Calculated properties

SnInAg [C2/m, monoclinic], -1% uniaxial deformation along [001] by PET-MAD-S 1.6 (machine-learned potential) => average volume per atom 24.7 A^3/atom
Sn2FeTe2F2 [P-4m2] by r2SCAN => average volume per atom 22.8 A^3/atom